Formula, Case, Functional, Remark, "Core-level Ru 3d5/2 binding energy (from the Fermi level, calibrated to one measured line) [eV]", Core-level Ru 3d5/2 binding-energy shift (relative to the substrate's own line) [eV]
(2×2)-O_hcp/Ru(0001) at θ_O = 0.25, "surface Ru atom (bonded to O and 9 Ru, and to C of the adsorbate; 1.0 Å below the adsorbate-free surface's top heavy atom; one of 2 alike) beside the adsorbed product of the step ZnEt2 → ZnEt* + Et*, surface concentration Γ = 0.99 nm⁻²", RPBE ΔSCF on r²SCAN+rVV10 geometries, "its lab check passed, but had no case like this; the product may have lower forms", 280.18, 0.19